DFT results

compound & space group & theory & result \\
\hline
In2SbZr & P4mm, #99 & r2SCAN & optical absorption per unit volume of a small spherical particle in water between 400 and 700 nm 12 μm²/μm³; optical absorption per unit volume of a small spherical particle in water between 700 and 1350 nm 3.6 μm²/μm³ \\
NiScY2 & Pnma, #62 & r2SCAN & EFG V_zz (Ni) -5.42 ×10²¹ V/m²; EFG asymmetry (Ni) 0.75; magnitude of the Ni quadrupole coupling constant 21.2 MHz; highest nuclear quadrupole resonance frequency of nickel 11.6 MHz \\